ordered PtS1.5Se0.5 (C2/m), 2D sheet, 2 monolayers
functional: HSEsol
calculated band gap: 1.71 eV

orthorhombic Cu3Ge, (100) surface, film thickness 10.4 Å
functional: PBEsol
calculated band gap: 0.00 eV

VRu3, (111) film, about 9 Å thick
functional: MS-B86bl
calculated band gap: 0.00 eV

Li4BaBiSb (P2/m)
functional: HSE06
calculated band gap: 0.89 eV